[LDA] tetragonal YNbO₄, Te(Nb) center, doped with 25% tellurium (remark: doubtful: the cells may differ in a second way, such as a distortion that only some of them made, so their differences needn't come from the stated change): largest local spin magnetic moment μ_spin = 0.193 μB
[LDA] LaTa2Fe3 (P4/mmm), (101) surface, 11.6 Å film: vacuum work function = 3.8 eV
[GGA-PBEsol] TiAu₂Zn₂ intermetallic (No. 63), (001) surface plane, 4.3 Å slab: γ_surf = 1.2 J m⁻²
[rev-vdW-DF2] magnesium boride MgB₄ (No. 62): theoretical largest Eg near the Fermi energy = 0.405 eV, theoretical HOMO-LUMO gap = 0.405 eV
[r²SCAN] ordered Mg₀.₅Cd₀.₅S₀.₇₅Te₀.₂₅ (No. 160), (112̄0) surface plane, 4.2 Å slab: valence band maximum below the vacuum level = 6.2 eV
[rVV10] indium bismuth sulfide InBiS (No. 12), two-dimensional (2D) nanosheet, 5L: cleavage energy = 0.4 J m⁻²
[N12] Cu2GeS2Se (Imm2), Sn substituting for Ge, 1 in 5: mean density of states in a window of roughly ±0.4 eV centred on EF = 0.098 states/eV per atom
[r²SCAN] strontium bismuth vanadium oxide SrBiVO₅ (No. 2): V/N = 16 Å^3/atom
[r²SCAN+D3(BJ)] alpha-ZrNCl (Pmmn) (remark: doubtful): electron effective mass m* = 0.54 m_e
[HSE06+D3(BJ)] CdAt₂ (No. 12): theoretical largest Eg near the Fermi energy = 2.008 eV, theoretical HOMO-LUMO gap = 2.008 eV
[HSE] Nb₂IrRh intermetallic (No. 123), neutral Rh(Ir) center, pure-element reservoirs, 32-atom supercell (remark: doubtful: it includes the strain energy of another functional's geometry): E_f = 0.2 eV
[GGA-PBEsol] BaZnPb intermetallic (No. 194), Cu(Zn) center, substitution level 1/8: energy of substitution = 0.5 eV